Computed values

Crystal	Symmetry	System	Theory	Remark	CBM effective mass [m_0]
NaLiZnO2	C2/m	-	DFT-LDA	-	0.34
KBa2BiO5	Immm	-	vdW-DF2	-	0.65
ordered SrSe0.75Te0.25	No. 139	-	GLLB-SC	doubtful	0.41
Cd1 Cl2 S1 Sn1	No. 63	nanosheet, 1 monolayer	HSE12s	doubtful	2.33
Cd1 I1 Sb1 Se2	No. 12	-	GGA-PBEsol	-	0.23
Al3 Rh1 S6	No. 148	-	r2SCAN+D3(BJ)-ATM	-	0.70
Mg1 Si1 Te4 Tl2	No. 121	-	TASK	-	0.47
MgAl2SnO6	R3	-	HSE	-	0.39